First-principles data

| Compound | Case | Method | Remark | Switching-induced shift of the electron injection barrier (P away from minus toward the electrode) [eV] |
|---|---|---|---|---|
| a shorted capacitor of polar (Pca21) Hf0.5Zr0.5O2 (001) between Mo(110) electrodes | 8 cation planes thick, ordered alloy, bcc Mo strained to fit the film, abrupt single-domain model, polarization counted from cubic fluorite, with 1/2 H added for each outermost cation at its top interface, at the bottom electrode | RPBE on r2SCAN+rVV10 geometries | the same calculation in r2SCAN+rVV10 missed its lab check; includes any change in the interface's bonding | 0.28 |
| a shorted capacitor of tetragonal (P4mm) PbTiO3 (001) between SrO-ended SrRuO3(001) electrodes | 17 cation planes thick, ending in TiO2, cubic perovskite SrRuO3 strained to fit the film, abrupt single-domain model, with Sn in place of all the outermost cations at its top interface, at the top electrode | spin-polarized r2SCAN+rVV10 on geometries relaxed without spin | the same calculation in r2SCAN+rVV10 missed its lab check; sensitive to spin; a band edge is near the Fermi level in r2SCAN+rVV10, so carriers may spill into the film; carriers spilled into the film in r2SCAN+rVV10, so barriers and fields reflect a pinned band edge, not the interface; includes any change in the interface's bonding | 1.12 |